DFT results

We ran r2SCAN meta-GGA on LaOs2B2 [Fddd] and found that its unit-cell edge length a is 6.581 Å, its b is 9.182 Å and its c-axis length is 10.18 Å.
When Fe_Ta in B1 TaC (1 out of 16) is calculated with r2SCAN meta-GGA (remark: doubtful), the N(E) within ~0.4 eV of EF is 0.332 states/eV per atom, the M_tot per cell is 3.641 μ_B and the max. atomic spin moment ms is 3.377 μ_B.
We ran r2SCAN+SOC on the (010) surface plane of orthorhombic Ga2Pd8Ge [Immm] (10.5 Å slab) (remark: doubtful: it includes the strain energy of another functional's geometry) and found that its E_surf is 1.4 J m⁻².
When hexagonal InMg2N [P6_3/mmc] is calculated with DFT (PBEsol), the average volume per atom is 17 Å³ per atom.
When V_Ag (q = 0) in a sheet of AgBrCl (relative to the pure elements, supercell of 36 atoms) is calculated with r2SCAN meta-GGA, the formation enthalpy is 1.7 eV.
We ran HSE06 hybrid DFT on the (100) surface plane of alpha-Mg2C3 (13.2 Å slab) and found that its average nearest-neighbour interatomic distance is 1.653 Å, its separation of the film's two opposite outermost atomic planes is 12.39 Å and its shortest nearest-neighbor distance is 1.283 Å.
When V_K (q = 0) in rhombohedral Bi2KSbO6 [R3] (supercell size: 40 atoms) is calculated with HSE06 hybrid DFT, the calculated max. energy gap near EF is 2.483 eV, the calculated energy gap between occupied and unoccupied states is 0.900 eV, the M_tot per cell is 1 μ_B and the max. atomic spin moment ms is 0.146 μ_B.
We ran vdW-DF2 on V_Zn (q = 0) (site 2 of 2) in tetragonal Zn4AgPd5 [P4/mmm] (relative to the pure elements, supercell of 40 atoms) (remark: doubtful: it includes the strain energy of another functional's geometry) and found that its formation enthalpy is 0.3 eV.
When the (010) surface plane of orthorhombic ordered Hf0.5ZrTi0.5N [Amm2] (7.6 Å slab) is calculated with r2SCAN meta-GGA, the N(E) within ~0.2 eV of EF is 0.729 states/eV per atom.
We ran MS1 on the (110) surface plane of tetragonal Au4TiMg [P4/mmm] (7.2 Å slab) and found that its N(E) within ~0.2 eV of EF is 0.679 states/eV per atom.
When La_Sr in rhombohedral Pd6Sr2BSi [R-3m] (1 out of 8) is calculated with HSE06 hybrid DFT, the N(E) within ~0.4 eV of EF is 0.331 states/eV per atom.
We ran rMS-RPBEl on Ce substituting for Ca in CaF2 [Fm-3m] (1 in 8) and found that its M_tot per cell is 1.926 μ_B and its max. atomic spin moment ms is 1.439 μ_B.
When the (100) surface of Sn4PSe3 [I4/mmm] (14.5 Å film) is calculated with DFT-LDA, the WF is 4.6 eV.
We ran r2SCAN-L on the (001) surface plane of monoclinic Nb3Ti2N5 [C2/m] (19.4 Å slab) (remark: doubtful: it includes the strain energy of another functional's geometry) and found that its E_surf is 1.8 J m⁻².
We ran AM05 on orthorhombic Sn3Ga2InAg2 [C222] (remark: doubtful: it includes the strain energy of another functional's geometry) and found that its excess enthalpy over a mechanical mixture of C222 Ag2In3Sn3 and C222 Ag2Ga3Sn3 is -2.635 meV per atom.
We ran rVV10 on monoclinic AsSe2 [C2/m] and found that its calculated max. energy gap near EF is 0.479 eV and its calculated energy gap between occupied and unoccupied states is 0.479 eV.